Simulation summary

monoclinic ZrO₂, interstitial O (Oᵢ), charge +1, spin 1/2, about C1 symmetry, nucleus: Zr with 8 O at 2.10 to 2.30 Å, 2.19 Å from the atom with the most spin
functional: hybrid DFT (HSE06)
remark: this charge is never the stable one; the isotropic part is numerically unsure by about 3 MHz; the isotropic part lacks core polarization
A(⁹¹Zr) principal value (smallest in magnitude): 8.63 MHz
⁹¹Zr principal hyperfine coupling constant of intermediate magnitude: 9.27 MHz
⁹¹Zr principal hyperfine coupling constant of largest magnitude: 9.66 MHz